Computed values

BiSbS2Br2 (space group Pmn21); r2SCAN+D3(BJ) (remark: doubtful: it includes the strain energy of another functional's geometry); formation energy: -0.71 eV atom⁻¹